DFT results

scalar-relativistic PBE0 predicts that an isolated system of one neutral silicon atom and one neutral phosphorus atom (lowest-energy state found, zero impact parameter, as a function of c.m. collision energy) (remark: not checked against measurements) has a minimum interatomic separation R_min in a collision at 1 eV of 1.553 angstrom, a minimum interatomic separation R_min in a collision at 3 eV of 1.495 angstrom, a minimum interatomic separation R_min in a collision at 10 eV of 1.359 angstrom, a minimum interatomic separation R_min in a collision at 30 eV of 1.154 angstrom, a minimum interatomic separation R_min in a collision at 100 eV of 0.855 angstrom and a minimum interatomic separation R_min in a collision at 300 eV of 0.615 angstrom.